First-principles data

| crystal | symmetry | theory | ρλ figure of merit along the worst transport axis [×10⁻¹⁶ Ω m²] |
|---|---|---|---|
| LaRhIrGe2 | I-4m2 | r2SCAN | 29.9 |